| crystal | space group | system | method | remark | ⁴⁵Sc isotropic hfc constant [MHz] | anisotropic hyperfine constant b of ⁴⁵Sc (A∥ = a + 2b) [MHz] |
|---|---|---|---|---|---|---|
| HfO2 | Pca21 | Sc on Hf's site, charge 0, spin 1/2, about C1 symmetry, nucleus: Sc with 7 O at 2.11 to 2.31 Å, part of the defect, 2.16 Å from the atom with the most spin | hybrid DFT (HSE06) | transition-metal guests' couplings missed their lab check; a lower, rearranged state exists; the electron may be partly the host's own | -14.6 | -0.31 |